Simulation summary

e + CH₃CCl₃ → Cl + CH₃CCl₂+ + 2e (dissociative ionization, gas phase), parent molecule: 1,1,1-trichloroethane / B2GP-PLYP-D3(BJ)//ωB97X-D3(BJ) (remark: this method's mean absolute error is over its lab check's limit) / thermochemical threshold energy at 0 K 10.66 eV